Crystal	Space group	Functional	Formation energy [eV per atom]
BaAg₂O₄	P4₂/mmc, tetragonal	r2SCAN+rVV10	-0.98
ullmannite-type BiIrTe	-	PBE	-0.21
CsRbTe2	P-6m2	r²SCAN	-1.04
SiSCl₂	C2/m, monoclinic	r2SCAN+D4	-1.20
Ta₂V₃Fe	P6₃/mmc, hexagonal	r²SCAN	-0.15
CrCO₃	C2/m, monoclinic	r2SCAN+U	-1.60
CsAgZrSe₃	Cmcm, orthorhombic	r2SCAN+rVV10	-1.26
ordered Cs₀.₆Li₀.₄F	Amm2, orthorhombic	r2SCAN0	-2.92